* La4Ag3Cu (No. 123), Cd_Ag (8-fold site), substitution level 1/12: GGA-PBEsol density of states within about 0.4 eV of the Fermi level 1.059 states/eV per atom
* RuMn3S6 (No. 148), H_i^0, 30-atom supercell: HSE (remark: not the ground state) density of states within about 0.4 eV of the Fermi level 0.262 states/eV per atom, spin polarisation near the Fermi level 81.71 %, net spin moment of the cell 33.99 μB, largest spin moment on one atom 3.731 μB
* Pb2CdSnTe4 (P4mm), Bi substituting for Te (next to 1 Cd, 1 Pb and 4 Sn), 1 in 16: DFT-LDA density of states within about 0.4 eV of the Fermi level 0.246 states/eV per atom
* TiIr2Al8 (No. 71), Au_Ir, substitution level 1/6: r2SCAN+SOC density of states within about 0.4 eV of the Fermi level 0.234 states/eV per atom
* SrPtZn (No. 187), Hg_Zn, substitution level 1/8: GAM density of states within about 0.4 eV of the Fermi level 0.409 states/eV per atom
* Ti3WAl2C2 (P3m1): DFT-LDA density of states within about 0.4 eV of the Fermi level 0.400 states/eV per atom
* CaPtAl2 (No. 160), Hf_Ca, substitution level 1/8: r²SCAN density of states within about 0.4 eV of the Fermi level 0.390 states/eV per atom
* Ta5TiC5Si (Cm), O substituting for C (site 4 of 5), 10% O: r²SCAN density of states within about 0.4 eV of the Fermi level 0.328 states/eV per atom
* YSc2Ti3Pt3 (No. 38): GGA-PBEsol density of states within about 0.4 eV of the Fermi level 1.000 states/eV per atom, energy of mixing from ScTiPt and YTiPt in the P-62m structure 4.384 meV/atom
* La2IrRh2Hg (No. 12): HSE12s density of states within about 0.4 eV of the Fermi level 0.513 states/eV per atom, energy of mixing from La2Rh3Hg and La2Ir3Hg in the R-3m structure 1.958 meV/atom
* InSb-IV (No. 63), Nb_In (site 1 of 2), substitution level 1/12: GGA-PBEsol (remark: doubtful: a missing or small moment may come from starting with too little spin, or none) density of states within about 0.4 eV of the Fermi level 0.473 states/eV per atom
* ThSi2-type YSi2 (No. 141): DFT-LDA density of states within about 0.4 eV of the Fermi level 0.415 states/eV per atom
* TaW2Mo3 (No. 123), Vac_W^0, 24-atom supercell: rev-vdW-DF2 density of states within about 0.4 eV of the Fermi level 0.689 states/eV per atom
* PdAg3 (No. 194), Li_Ag, substitution level 1/18: AM05 density of states within about 0.4 eV of the Fermi level 0.282 states/eV per atom
* Sr4Zn (No. 139), Zn_i^0, 25-atom supercell: r2SCAN+rVV10 density of states within about 0.4 eV of the Fermi level 1.005 states/eV per atom
* Au5Ag6Ga (No. 12), Vac_Au^0 (next to 6 Ag and 6 Au), 36-atom supercell: r²SCAN density of states within about 0.4 eV of the Fermi level 0.282 states/eV per atom